First-principles data

1. rhombohedral HgSc4Sb4S [No. 160]: mBEEF mean atomic volume 34.8 Å³ per atom
2. trigonal Ge2SSe2Te [No. 156]: rev-vdW-DF2 mean atomic volume 24.1 Å³ per atom
3. trigonal LuIn2GaN4 [No. 156]: MS0 mean atomic volume 14.8 Å³ per atom
4. tetragonal Si3CGe2 [No. 119]: DFT-LDA mean atomic volume 16.6 Å³ per atom
5. Hf2Mo2CN3 [P4/mmm]: SevenNet-0 (machine-learned potential) mean atomic volume 11.0 Å³ per atom
6. orthorhombic In2Ga2AlP5 [No. 44]: r2SCAN meta-GGA length of lattice vector a 3.979 Å, lattice parameter b 19.98 Å, unit-cell edge length c 5.632 Å, theoretical density 4.087 g/cm3, average nearest-neighbor distance 2.396 Å
7. orthorhombic B3N2P [No. 44], (100) plane strained biaxially by +3.6%, remaining dimensions unchanged: MACE-MPA-0 (machine-learned potential) (remark: without LO-TO splitting) top zone-centre optical mode 693 cm-1
8. trigonal SnGe5 [No. 156], pressurized to 3 GPa: GFN1-xTB (tight binding) softest optical mode frequency at q = 0 (negative if unstable) 31.32 cm-1